Simulation summary

transition-state theory on r2SCAN+rVV10 run on a-TiO₂ with a surface OH coverage of 4.1 per nm², reaction O-[C3H9Si]* + Ru(EtCp)2 → O-Ru(EtCp)* + [C3H9Si]EtCp (Ru(EtCp)2 = bis(ethylcyclopentadienyl)ruthenium) at a full inhibitor layer of (dimethylamino)trimethylsilane (bound by SiMe3(NMe2) + H* → SiC3H9* + C2H7N; 3.4 per nm²), less one molecule per cell,, 1.46 nm² supercell, gas pressure 10 Pa (remark: not checked against measurements; one patch of a glass that a learned potential made; with estimated vibrations) finished: log10 of the net rate per site in s⁻¹ at 150 °C, ignoring competing reactions = -39.5, log10 of the net rate per site in s⁻¹ at 250 °C, ignoring competing reactions = -32.3, log10 of the net rate per site in s⁻¹ at 350 °C, ignoring competing reactions = -27.4
PBE0-D3(BJ) run on gas-phase reaction HfCl4(NH3) → HfCl4 + NH3 (remark: not checked against measurements) finished: bond dissociation energy at 298 K (as an enthalpy) = 93.2 kJ mol⁻¹, reaction entropy change at 298 K, 1 bar = 133 J/(mol K)
transition-state theory on rev-vdW-DF2//r2SCAN+rVV10 run on bare Mo(110) slab, MoO2Cl2 adsorbed on a full inhibitor layer of chlorotrimethylsilane (bound by SiMe3Cl → SiC3H9* + Cl*; 2.0 per nm²), less one molecule per cell,, simulation cell cross-section 1.54 nm² (remark: not checked against measurements; with estimated vibrations) finished: Arrhenius activation energy for molecular desorption (400 °C) = 4.78 eV, lg(k_des/s⁻¹), molecular desorption, T = 250 °C = -27.9, lg(k_des/s⁻¹), molecular desorption, T = 400 °C = -17.6, lg(k_des/s⁻¹), molecular desorption, T = 550 °C = -11.1
HSE06 run on beta-SiC, P-vacancy pair (P_Si–V_C), global-minimum configuration found for each charge state (remark: not checked against measurements) finished: ΔE_f (q = +1, E_F = E_VBM) at a hydrostatic volume change ΔV/V_0 = -1.5% = -58 meV, ΔE_f (q = +1, E_F = E_VBM) at a hydrostatic volume change ΔV/V_0 = +1.5% = 45 meV, formation energy shift for q = +1 at E_F = E_V under +2% in-plane biaxial strain on (001), energetically preferred orientation = 169 meV, formation energy at -1% strain under [110] uniaxial stress relative to the unstrained crystal, charge state +1, energetically most favourable orientation, Fermi level at the valence band maximum = -51 meV, formation energy at +1% strain under [110] uniaxial stress relative to the unstrained crystal, charge state +1, energetically most favourable orientation, Fermi level at the valence band maximum = -31 meV
r2SCAN+rVV10 run on monoclinic HfO₂ (P21/c), on a (011) polar-phase template at +2% epitaxial strain, each phase in its own minimum-energy orientation finished: monoclinic angle β = 94.2 degrees, cell volume per cation = 32.64 Å³, average in-plane normal stress, (σ_1 + σ_2)/2, tension positive = -4.1 GPa
PBE0-D3(BJ) on r2SCAN+rVV10 geometries run on SiO₂ in the amorphous state, one Cl2 molecule, at one supercell's bottleneck, ringed by 9 Si and 9 O atoms and centred 2.17 Å from the nearest atom of the empty host, with a closest Cl–O contact of 2.71 Å (remark: not checked against measurements; a learned potential made the glass) finished: activation energy of permeability (peak of the lowest-barrier path across the glass, gas-phase reference) = 1.26 eV, bottleneck energy of the easiest diffusion path through the glass, relative to the most stable site = 1.86 eV
r2SCAN run on alpha-Al₂O₃, Cl at an interstitial site (remark: the guest may have taken a host atom's site) finished: Bader charge on Cl for defect charge state q = +1 = -0.94 e, Bader charge on Cl for defect charge state q = -1 = -0.96 e
ωB97M-V//ωB97X-D3(BJ) run on gas-phase ion-pair dissociation e⁻ + NbO₂F → NbOF⁺ + O⁻ + e⁻ (remark: not checked against measurements; unsure, as CCSD(T) disagrees) finished: E_th (thermochemical, 0 K) = 13.13 eV
RPBE on rescaled rev-vdW-DF2 geometries run on single C-for-Ni substitution 1.4 Å under the terminating Al plane of NiAl(100), off-site relaxation of C (remark: the same calculation in rev-vdW-DF2 missed its lab check on pure metals; reference state: run without spin, though it may be magnetic) finished: E_segr from a like site at 4.3 Å depth to this site (negative if exothermic) = -2.54 eV
HSE06 run on Si-I, Au-In pair (Au_Si–In_Si), overall spin moment 1 μB when the defect charge is +1, 2 μB when it is 0 (remark: the spin is unsure; such values missed their lab check) finished: energy released on relaxing charge state +1 from the equilibrium geometry of charge state 0 to its own = 0.07 eV, S (q = +1, from the q = 0 geometry) = 4.7, effective vibrational quantum ħΩ at charge +1 along the generalized coordinate Q between charge states +1 and 0 = 14 meV, energy released on relaxing charge state 0 from the equilibrium geometry of charge state +1 to its own = 0.08 eV, S (q = 0, from the q = +1 geometry) = 5.7, effective vibrational quantum ħΩ at charge 0 along the generalized coordinate Q between charge states +1 and 0 = 14 meV
r2SCAN on r2SCAN+rVV10 geometries run on hydroxylated monoclinic ZrO2(-111), with 4.5 bridging OH per nm² finished: out-of-plane ε_∞ in the middle of a thin slab = 4.9
ωB97M-V/SMD//B3LYP-D4 with no outer waters run on aqueous-phase [MoO₂(C₄H₄O₅)(H₂O)₂], distorted octahedral, singlet, ligand bound by 1 alcohol O and 1 carboxyl O, protonated at carboxyl O; ligand, in any protonation state: L-malate finished: HOMO eigenvalue = -10.130 eV, ε_LUMO (orbital may be diffuse) = -0.369 eV, Gibbs energy of solvation in a continuum solvent = -157.0 kJ mol⁻¹, dipole moment μ = 6.93 D
r2SCAN run on Nb (#229), diffusion of the Ga_Nb-V_Nb complex, path: the lowest for long-range travel (remark: an unconfirmed saddle) finished: migration energy = 0.75 eV
ωB97M-V//ωB97X-D3(BJ) run on RhOF⁺ + F + 2e⁻ channel in electron ionization of gaseous RhOF₂ (remark: not checked against measurements) finished: E_th (thermochemical, 0 K) = 13.48 eV
r2SCAN run on InGaZnO₄ in the amorphous state, In atom (neighbours O at 2.02, 2.08, 2.10, 2.10 and 2.36 Å; nearest metal Ga at 3.20 Å; 3.57 Å from the defect) at interstitial H (charge 0; as H on metal; nearest metals Zn at 1.7 Å, Zn at 1.7 Å, Ga at 3.1 Å, Ga at 3.2 Å and Zn at 3.4 Å) (remark: a learned potential made the glass; the structure isn't a minimum in HSE06; this method's Ga and In couplings were 30 to 70% too small in two measured radicals; the isotropic part lacks core polarization; this form is never the stable one in HSE06) finished: Fermi contact term for ¹¹⁵In = -24.3 MHz, principal value of A(¹¹⁵In) with the smallest magnitude = -23.7 MHz, principal value of A(¹¹⁵In) with the second-largest magnitude = -24.2 MHz, ¹¹⁵In A-tensor principal value (largest by absolute value) = -24.9 MHz
rev-vdW-DF2 run on CH₂CC(O)CCHCHC(ads) on Ir(111) finished: q_Bader(ads) = -0.76 e, work function shift on adsorption at 1 adsorbate per 1.03 nm² = -0.07 eV, highest harmonic vibrational frequency of the adsorbate = 3041 1/cm
harmonic transition-state theory on rev-vdW-DF2 run on the reaction CH3CH2NHCH3* → CH3NHCH2CH2* + H* on Ni/Si-terminated NiSi(111) (remark: this method missed its lab check on barriers) finished: log10 k_fwd (s⁻¹) at 200 °C = -1.4, log10 k_fwd (s⁻¹) at 300 °C = 1.0, log10 k_fwd (s⁻¹) at 400 °C = 2.6, common logarithm of the rate constant of the back reaction in s⁻¹ per site, at 300 °C and unit coverages = -2.7, log10 of the probability of reaction per surface impingement from the gas at 300 °C = -3.3
RPBE//rev-vdW-DF2 run on VAl₃(110) (#139), outer planes as cut: AlV/Al2/AlV/Al2 at depths of 0.0/1.3/2.7/4.0 Å, axes: 3.8 × 3.8 × 8.3 Å (remark: not checked against measurements) finished: work function Φ = 4.26 eV
r2SCAN+rVV10 run on polar Pca2_1 Hf₀.₅Zr₀.₅O₂(001) slab between the Ti faces of two TiN(111) electrodes shorted together, 8 cation planes thick, ordered alloy, rock-salt TiN strained to fit the film, abrupt single-domain model, polarization counted from cubic fluorite, with Ti in place of all the outermost cations at its top interface, polarized toward the top interface (remark: the same calculation in HSE06 missed its lab check; sensitive to spin; the film became distorted at an interface) finished: electron Schottky barrier height with polarization pointing away from the interface = 0.91 eV, E_C − E_F at the interface that the polarisation points towards = 0.63 eV, Φ_p (P pointing away from the interface) = 3.69 eV, depth of the valence-band maximum below the electrode Fermi level (P toward the interface) = 3.98 eV
scalar-relativistic ωB97M-V run on isolated neutral Cd–Ba atom pair, lowest potential curve found, separated-atom asymptote set to zero (remark: not checked against measurements) finished: pair interaction energy at an interatomic distance of 0.8 Å = 741.5 eV, pair interaction energy at an interatomic distance of 0.9 Å = 468.6 eV, pair interaction energy at an interatomic distance of 1 Å = 296.3 eV, pair interaction energy at an interatomic distance of 1.1 Å = 190.3 eV, pair interaction energy at an interatomic distance of 1.2 Å = 125.3 eV, pair interaction energy at an interatomic distance of 1.3 Å = 84.52 eV
HSE06 run on Al2O3 on As-terminated GaAs(001), O atom (bonded to 2 Al at 1.69 to 1.72 Å with an angle of 122°; 3.7 Å into the amorphous Al2O3 from the interface) in a stack (remark: one small model of the interface) finished: ground-state IAO charge of O = -0.95 e
RPBE//rev-vdW-DF2 run on surface reaction AlH(CH₃)_ads → Al(CH₃)_ads + H_ads on IrAl(110), Al/Ir termination (remark: this method puts whole depositions too far uphill; a bond is so stretched that an adsorbate may be little more than its pieces) finished: energy of reaction with all species adsorbed separately = -0.07 eV
HSE06+rVV10 on r2SCAN+rVV10 geometries run on one Pb atom on free-standing graphene with a divacancy whose 4 rim atoms are each terminated by one H (remark: not checked against measurements) finished: energy barrier for passing through the monolayer from the landing site = 4.01 eV, through-sheet diffusion barrier from the deepest site = 4.02 eV
HSE06 on r2SCAN+rVV10 geometries run on germanium-doped Hf₀.₅Zr₀.₅O₂ in the polar Pca2_1 phase, Ge on 6.25% of cation sites, film orientation (001), biaxial strain +1%, one Hf₁₅Zr₁₅Ge₂O₆₄ SQS, switching path: uniform, polar ↔ spacer layer swap finished: computed E_g (at the transition state) = 5.64 eV
rev-vdW-DF2 run on gaseous C11H23ClGeN2 (SMILES CC(C)[N]1C(C(C)(C)C)=[N+](C(C)C)[Ge-]1[Cl]), from the crystal with space group C2/c, 4 formula units per primitive cell, an ordered model of a disordered crystal finished: electric dipole moment = 5.33 D, mean Ge–Cl bond distance = 2.282 Å, mean Ge–N bond distance = 2.033 Å
HSE06 on r2SCAN geometries run on non-crystalline In-Zn oxide of metal composition In:Zn = 1:1, O atom (bonded to 2 In and 2 Zn; 3.93 Å from the defect) at interstitial H (charge +1; as a hydroxyl; nearest metals In at 2.5 Å, In at 2.6 Å, In at 2.9 Å, In at 3.2 Å and Zn at 3.2 Å) (remark: such values missed their lab check; a learned potential made the glass; includes a lasting rearrangement of the glass; the sign means little, as η is near 1) finished: ¹⁷O QCC (C_Q) = -1.60 MHz
a mean-field microkinetic model on optB88-vdW//rev-vdW-DF2 (worse than guessing on published processes) run on thermal ALD of RhSi on Si-terminated MnP-type RhSi(011) (axes b < a < c) from Rh(acac)(CO)2, then Si2H6, doses: 10 Pa for 2 s then 100 Pa for 10 s, with 5 s purges, acac: acetylacetonate (remark: this model missed its lab check; growth from the precursor alone may be false; the precursor already loosens a ligand as it lands; the model has no sink for the precursor's carbon, so any that stays limits growth; no growth of RhSi, with solid C favoured; that may be false, as this functional puts deposition too far uphill; not yet steady) finished: net Rh GPC at 100 °C = 0.012 atoms/nm², net Si GPC at 100 °C = 0.016 atoms/nm²
HSE06 ΔSCF on r2SCAN geometries run on amorphous In-Ga oxide (In:Ga = 1:1), hydroxyl's O at interstitial H (charge +1) (remark: a learned potential made the glass; some sites include a lasting rearrangement of the glass) finished: O 1s ΔBE spread (1σ over 16 sites) = 0.40 eV
optB88-vdW//r2SCAN+rVV10 run on amorphous Si₃N₄ with 4.3×10¹⁴ cm⁻² NH₂ and 4.3×10¹⁴ cm⁻² NH, reaction N-H* + Ru(cymene)(chd) → N-Ru(cymene)(chd·H)* (Ru(cymene)(chd) = (1,3-cyclohexadiene)(p-cymene)ruthenium) at a full inhibitor layer of acetylacetone (enol) (bound by Hacac + NH2* → C5H7O2* + NH3; 3.4 per nm²), less one molecule per cell,, simulation cell cross-section 1.16 nm² (remark: not checked against measurements; a spectator ligand has slipped on or left its metal; its edge-sharing tetrahedra may be unusually reactive; one patch of a glass that a learned potential made; other bonds change too; the slab has a lower form) finished: ΔE_r for forming the adsorbed products from the non-interacting reactants = 0.37 eV
ωB97M-V//ωB97X-D3(BJ) run on loss of NH₂⁺ from gaseous InH(NH₂)⁺ to leave neutral InH (remark: not checked against measurements; a structure keeps a stray imaginary mode) finished: fragmentation energy at 0 K = 6.17 eV
HSE06 on r2SCAN geometries run on a-InGaZnO (In:Ga:Zn = 3:1:2), O atom (bonded to 2 In and 2 Zn; to 1 In and 2 Zn without the defect; 3.00 Å from the defect) at interstitial H (charge -1; as H on metal; nearest metals Ga at 1.6 Å, Zn at 2.1 Å, In at 3.1 Å, Zn at 3.2 Å and In at 3.3 Å) (remark: such values missed their lab check; a learned potential made the glass; usually not the lowest form at this charge; includes a lasting rearrangement of the glass) finished: ¹⁷O QCC (C_Q) = 1.62 MHz
r2SCAN + T-matrix and Boltzmann transport run on zinc blende InP, Ca substitutional on In, charge state -1, free-carrier scattering neglected, defect concentration 1 × 10²⁰ cm⁻³ (remark: this method missed its lab check on dopants that give free carriers; the defect's scattering is probably a little low) finished: k_L (T = 300 K, boundary scattering length 20 nm) = 3.78 W/m-K, k_L (T = 300 K, boundary scattering length 100 nm) = 7.84 W/m-K, k_L (T = 300 K, boundary scattering length 1000 nm) = 13.6 W/m-K